DFT (PBE) predicts that famatinite-type Cu₃AsSe₄ has a density of states within about 0.4 eV of the Fermi level of 0.380 states/eV per atom.
WC gives Pt₂Pb₇Sn (Cm) a density of states within about 0.4 eV of the Fermi level of 0.503 states/eV per atom.
DFT (PBEsol) gives Au substituting for Ni in NiSi (Pmmn) (1 in 16) a density of states within about 0.4 eV of the Fermi level of 0.336 states/eV per atom.
rev-vdW-DF2 predicts that Ta₂W₄CN₅ (Cm) has a density of states within about 0.4 eV of the Fermi level of 0.399 states/eV per atom and an energy of mixing from TaW2N3 and TaW2C3 in the Amm2 structure of -37.47 meV/atom.
SCAN predicts that a substitutional Zn impurity at the Al site (next to 10 Al and 3 Co) in Co₂Al₅ (P6₃/mmc) (on 1 of 20 sublattice sites) (remark: doubtful: the average over energy may be far from the value at the Fermi level itself, and can even change the other way) has a density of states within about 0.4 eV of the Fermi level of 0.340 states/eV per atom.
r2SCAN+SOC gives ZrWMo2Si4 (Pmm2) a density of states within about 0.4 eV of the Fermi level of 0.489 states/eV per atom.
DFT (PBEsol) predicts that a neutral Ni-on-Si antisite in Ni2Si (Pnma) (24-atom cell) has a density of states within about 0.4 eV of the Fermi level of 0.565 states/eV per atom.
DFT (PBE) gives HfTi4N5 (R-3m) a density of states within about 0.4 eV of the Fermi level of 0.394 states/eV per atom.
DFT (r2SCAN) gives a substitutional Te impurity at the Se site in ordered TiSe₀.₅S₀.₅ (Imm2) (x_Te = 25%) a density of states within about 0.4 eV of the Fermi level of 0.325 states/eV per atom.
GFN1-xTB (tight binding) gives Si₄C₃Ge (Pmm2) a density of states within about 0.4 eV of the Fermi level of 0.113 states/eV per atom.
DFT (r2SCAN) gives a substitutional Ru impurity at the Co site (6-fold site) in Ti₄Co₇Ge₆ (Im3̄m) (x_Ru = 7.14%) (remark: doubtful: the average over energy may be far from the value at the Fermi level itself, and can even change the other way) a density of states within about 0.4 eV of the Fermi level of 0.462 states/eV per atom.
DFT (PBE) gives ZrPtSiGe (Pmn2₁) a density of states within about 0.4 eV of the Fermi level of 0.399 states/eV per atom and an energy of mixing from ZrPtSi2 and ZrPtGe2 in the Pmn21 structure of 18.90 meV/atom.
DFT (PBEsol) gives a substitutional Y impurity at the Eu site in europium difluoride (Fm3̄m) (x_Y = 25%) a density of states within about 0.4 eV of the Fermi level of 0.299 states/eV per atom, a spin polarisation near the Fermi level of 69.64 %, a net spin moment of the cell of 21.86 μB and a largest spin moment on one atom of 6.729 μB.
r2SCAN+D3(BJ) predicts that a neutral C interstitial in Ta2BP (R-3m) (28-atom cell) has a density of states within about 0.4 eV of the Fermi level of 0.331 states/eV per atom.
DFT (PBE) gives a substitutional Ge impurity at the Sb site in cuprostibite (dicopper antimonide) (on 1 of 8 sublattice sites) a density of states within about 0.4 eV of the Fermi level of 0.311 states/eV per atom.
DFT (PBEsol) gives a neutral S monovacancy (next to 1 Hf and 2 Zr) in a sheet of HfZrTaS₆ (supercell of 27 atoms) (remark: doubtful) a density of states within about 0.4 eV of the Fermi level of 0.379 states/eV per atom.
DFT (PBEsol) predicts that a neutral Ni monovacancy in NiCu₂ (Immm) (supercell of 27 atoms) (remark: doubtful) has a density of states within about 0.4 eV of the Fermi level of 0.776 states/eV per atom.
DFT (r2SCAN) gives MgAl (R3̄m) a density of states within about 0.4 eV of the Fermi level of 0.405 states/eV per atom.
rSCAN gives a substitutional Ta impurity at the Hf site (site 1 of 2) in Hf₄NbN₅ (R3̄m) (x_Ta = 25%) a density of states within about 0.4 eV of the Fermi level of 0.299 states/eV per atom.
r2SCAN+rVV10 predicts that a substitutional As impurity at the Se site (site 3 of 4) in TaNbW₂Se₈ (Pmm2) (on 1 of 16 sublattice sites) has a density of states within about 0.4 eV of the Fermi level of 0.345 states/eV per atom.
DFT (r2SCAN) predicts that fcc aluminum has a density of states within about 0.4 eV of the Fermi level of 0.370 states/eV per atom.
DFT (LDA) gives P substituting for S (site 3 of 3) in TaMoS3Se (P3m1) (1 in 12) a density of states within about 0.4 eV of the Fermi level of 0.375 states/eV per atom.
DFT (PBE) gives a neutral Au vacancy (next to 10 Au and 2 Sn) in Au5Sn (R32) (24-atom cell) (remark: doubtful) a density of states within about 0.4 eV of the Fermi level of 0.319 states/eV per atom.
DFT (r2SCAN) predicts that a neutral Si vacancy in Co2SiO4 (Fd-3m) (28-atom cell) has a density of states within about 0.4 eV of the Fermi level of 0.454 states/eV per atom, a spin polarisation near the Fermi level of -58.32 %, a net spin moment of the cell of 27.86 μB and a largest spin moment on one atom of 2.968 μB.